First-principles data

| compound | space group | system | theory | result |
|---|---|---|---|---|
| ScTi13N16 | P4/mmm | - | r2SCAN meta-GGA | E_f -1.8 eV/atom |
| Cd2InSbS2 | Imm2 | (010)-oriented surface | r2SCAN meta-GGA | surface formation energy 0.4 J/m2 |